DFT results

Formula & Symmetry & Functional & Result \\
\hline
NiCo3V12 & Pmmm & r2SCAN & elastic constant (C44) 94.6 GPa; elastic constant (C55) 94.1 GPa; elastic constant (C66) 95.4 GPa \\
Sr4Sb6O19 & I23 & r2SCAN & electron density of states mass 0.39 m_e; effective density of conduction states at 300 K 6.2e+18 per cm³; distance to the next conduction band 2.26 eV; hole mass 34 m_e; hole density of states mass 38 m_e; effective density of valence states at 300 K 5.8e+21 per cm³ \\
Ni3Sc2Ca & P4/mmm & r2SCAN & volume 17 Å³ per atom \\
ZnAu2Ba3 & P4/mmm & r2SCAN & volume 32 Å³ per atom \\
HgI2Br8 & C2/m & r²SCAN+rVV10 & field gradient Vzz (I) -107 ×10²¹ V/m²; field gradient's asymmetry (I) 0.09; quadrupole coupling size (I) 1777 MHz; highest NQR line (I) 532 MHz \\
CuY2Sb4 & P-4m2 & r²SCAN+rVV10 & unscreened plasma energy of free electrons 5.18 eV; least unscreened plasma energy over polarisations 2.17 eV; lowest plasmon 15.22 eV; sunlight absorbed by an opaque piece 43 %; daylight through a 10 nm film 37 %; width of hyperbolic range 0.21 eV \\
GaIn3Mg12 & P4/mmm & r2SCAN & mean Bader charge (Mg) 1.12 e; mean Bader charge (In) -3.34 e; mean Bader charge (Ga) -3.45 e \\
Ra2PBr & R-3m & r²SCAN + spin-orbit coupling & valence spin splitting 0.00 meV; valence spin splitting coefficient α 0.00 eV Å; conduction spin splitting 0.00 meV; conduction spin splitting coefficient α 0.00 eV Å \\
MgAcGeBr & R-3m & r²SCAN+rVV10 shifted to the HSE06 gap & refractive index at 589 nm (across c) 3.97; refractive index at 589 nm (along c) 4.27 \\
RuFeNb6 & I4/mmm & r2SCAN & states at the Fermi level per eV per atom of its element (Nb 4d) 0.58; states at the Fermi level per eV per atom of its element (Fe 3d) 0.52; states at the Fermi level per eV per atom of its element (Ru 4d) 0.37 \\
Ga4PbBaO8 & Imm2 & r2SCAN & distance to the next valence band 0.81 eV \\
Au6CaSi2 & P4/mmm & r2SCAN & bulk modulus 118 GPa \\
Cs2UI5Cl & I4mm & r²SCAN+U & energy of formation -1.6 eV per atom \\
urea (CH4ON2) & - & r²SCAN + spin-orbit coupling & valence spin splitting 0.00 meV; conduction spin splitting 0.00 meV \\
GaCr4V5 & P4/mmm & r2SCAN & net moment 0.0 μB per atom \\
Zn3AgY4 & R-3m & r2SCAN & plasma frequency 3.46 eV; rms Fermi velocity 3.80 ×10⁵ m/s; resistivity times mean free path 16.8 ×10⁻¹⁶ Ω m²; lowest plasma frequency 3.35 eV; highest plasma frequency 3.51 eV; resistivity times mean free path along best axis 16.1 ×10⁻¹⁶ Ω m² \\
Ni4TaB2 & Cmmm & r2SCAN & quadrupole coupling size (B) 0.310 MHz; highest NQR line (B) 0.155 MHz \\
AgRhLa2 & P21/m & r2SCAN & plasma frequency 3.35 eV; rms Fermi velocity 4.01 ×10⁵ m/s; resistivity times mean free path 19.0 ×10⁻¹⁶ Ω m²; lowest plasma frequency 2.87 eV; highest plasma frequency 4.03 eV; resistivity times mean free path along best axis 13.7 ×10⁻¹⁶ Ω m² \\
Cu4Li3F12 & Im-3 & r2SCAN & electrons per atom (filled shells, Cu 3d) 9.0; band centre from the Fermi level (filled shells, Cu 3d) -3.01 eV; electrons per atom (filled shells, F 2p) 5.7; band centre from the Fermi level (filled shells, F 2p) -4.44 eV \\
Cs2Zn5(HPO4)6·4H2O & P-1 & r²SCAN + spin-orbit coupling & valence spin splitting 0.00 meV; valence spin splitting coefficient α 0.00 eV Å; conduction spin splitting 0.00 meV; conduction spin splitting coefficient α 0.00 eV Å \\
Cd2EuSb2 & P-3m1 & r²SCAN+rVV10 & permittivity at 633 nm (ε1) 19; permittivity at 633 nm (ε2) 6.1 \\
BiAlSCl4 & I-4 & r²SCAN+rVV10 shifted to the HSE06 gap & refractive index at long wavelengths 2.05; electronic permittivity 4.19; refractive index at 589 nm 2.13; birefringence at long wavelengths 0.014; birefringence at 589 nm 0.016; Abbe number 17 \\
CaMg4S5 & C2/m & r2SCAN & energy of formation -1.8 eV per atom \\
Hf3Tc2In & P4/mmm & r2SCAN & states at the Fermi level 0.45 per eV per atom \\